Formula & Symmetry & Case & Theory & Remark & ΔE relative to the ferromagnetic (FM) start [meV per Ni atom] \\
\hline
L10 NiPt & P4/mmm & no spin & PBEsol & - & 21.59 \\
Ni & Fm-3m & no spin & WC & doubtful: it includes the strain energy of another functional's geometry & 59.47 \\
rhombohedral BiNiO3 & R3c, rhombohedral & AFM, alternating (0001) planes & LDA & - & 3.96 \\